DFT results

PuMoF$_{6}$ (space group C2/m, No. 12) by DFT-HSE06 => size of the largest magnetic moment inside any plutonium atomic sphere 4.50 μ_B, size of the largest magnetic moment inside any molybdenum atomic sphere 1.71 μ_B